Calculated properties

## W3Si2 [P4/mbm, #127], cell parameters taken from Nb3Si2
hybrid DFT (HSE06) results
calculated E_g: 0.0 eV